Computed values

Crystal	System	Functional	Remark	Result
NH overlayer on Ni(111)	0.85 nm² cell	rev-vdW-DF2	the surface itself rearranges; lies above a mixture of thinner and denser layers in rev-vdW-DF2	work function for an areal density of 10.6 adsorbates per nm² 2.84 eV; Bader net charge per adsorbed species (mean) at 10.6/nm² -0.62 e
vacancy on the O sublattice at the 180° ferroelectric domain wall on (010) in polar orthorhombic (Pca2₁) HfO2	with the tetragonal pattern reversed and the polar layers in register, which is locally Pbca, at +1% biaxial strain across the polar axis, charge +2, defect at (0.25, 0.25, 0.25) of the non-polar parent's cell, 4-fold O site, one defect per 53 Å² of wall, wall moving with oxygen crossing the cation plane	LDA on r2SCAN+rVV10 geometries	not checked against measurements	domain-wall motion barrier without the defect, for the same wall area 0.855 eV